Calculated properties

[ωB97M-V//ωB97X-D3(BJ)] gas-phase dissociative electron attachment e⁻ + Ta(CH2SiMe3)Cl4 → Ta(CH2SiMe3)Cl3 + Cl⁻ (remark: not checked against measurements): thermochemical threshold E_th(0 K) = 0.25 eV
[TASK on r2SCAN geometries] Si3Ge (P-4m2) with V on 6.25% of the Ge sites (7.5×10²⁰ cm⁻³), ordered alloy, periodic array of neutral dopants, at the undoped r2SCAN lattice, no spin-orbit coupling (remark: not checked against measurements): supercell magnetic moment per dopant atom = 1.13 μ_B, V local moment = 1.59 μ_B, spin magnetic moment on the atoms coordinating V = -0.24 μ_B
[r2SCAN-D4//ωB97X-D3(BJ)] gas-phase insertion WH2Cp2 + SiHCl → WH(SiH2Cl)Cp2 (remark: the same calculation in ωB97M-V missed its lab check on activation energies): activation enthalpy at 298 K relative to the separated reactants on the singlet surface = -54.3 kJ/mol
[ωB97X-D3(BJ)] gaseous SbH2(OSiMe3)⁻, doublet, anion of: dihydrido(trimethylsiloxo)antimony: q_Hirshfeld(Sb) = -0.08 e, min. Hirshfeld charge, single terminal H on central Sb = -0.17 e, max. Hirshfeld charge per terminal H on central Sb = -0.09 e, Hirshfeld group charge on the trimethylsiloxy ligand = -0.66 e, integrated spin density on the Sb atom (Hirshfeld partitioning) = 0.76, lowest net Hirshfeld spin on a single-atom hydrogen ligand of the antimony center = 0.01
[optB88-vdW//rev-vdW-DF2] CH3C(CH2)CH3 on Si-terminated tetragonal WSi2(112) with 14.5 preadsorbed Si atoms/nm², surface cell area 1.24 nm² (remark: the same calculation in rev-vdW-DF2 missed its lab check on clean surfaces; the surface itself rearranges; an adsorbed state may be short-lived; the search may have missed a lower arrangement of the layer): adsorption energy E_ads (negative = bound) = -2.26 eV, weakening of adsorption relative to the clean surface (positive if weaker) = -1.01 eV
[DD-PBE0 on HSE06 geometries] alpha-quartz SiO2 in P3221, defect pair of interstitial Cu and substitutional Sn on the Si site, charge +2, spin 1/2, about C1 symmetry, nucleus: Cu with 4 O at 1.87 to 2.22 Å, part of the defect and with the most spin (remark: transition-metal guests' couplings missed their lab check; the orbital term is left out, and may be large): ⁶³Cu anisotropic hyperfine constant b (A∥ = a + 2b) = 307 MHz
[HSE06] Hf1 O4 Zr1 in Cmmm, substitutional Re on the Hf site (remark: spin-orbit coupling matters here, and is left out; less sure for a partly filled d or f shell; the host's gap may be too narrow): (3+/2+) defect level above the top of the valence band = 1.65 eV, (3+/2+) defect level below the bottom of the conduction band = 3.71 eV, (2+/+) defect level above the top of the valence band = 2.19 eV, (2+/+) defect level below the bottom of the conduction band = 3.17 eV, (+/0) defect level above the top of the valence band = 2.52 eV, (+/0) defect level below the bottom of the conduction band = 2.84 eV
[r2SCAN] Al1 N1, defect pair of substitutional S on the N site and substitutional O on the N site, charge-state-specific ground-state geometry (remark: not checked against measurements): Ω_rel at q = 0 = 17.0 Å³, biaxial strain coefficient of the formation energy, (001) plane, tensile strain positive, charge state q = 0 = -302 meV/%, minimum ∂E_form/∂ε over orientations, uniaxial tension along [100] with lateral relaxation, charge state 0 = -163 meV/%, dE_f/dε for uniaxial stress ∥ [100] (ε > 0 in tension, q = 0, max. over orientations) = -63 meV/%